First-principles data

## initially bare Cu(100), after adsorbing 11.8 S per nm², 1.01 nm² cell
r2SCAN+rVV10 results
remark: a rebuilt layer, which a real surface needn't reach
average Bader charge of added S bonded to 6 Cu, at least one of which lies more than 0.6 Å above it: -0.77 e
average bond distance r(S–Cu) for added S located more than 0.6 Å below the topmost of its 6 bonded Cu: 2.357 Å

## initially bare rutile GeO2(110), after adsorbing 1.9 HF per nm², 1.07 nm² cell
r2SCAN+rVV10 results
remark: sensitive to the slab's thickness
avg. Bader partial charge, added H on 1 O: 0.65 e
average H–O bond length of added H bonded to 1 O: 0.973 Å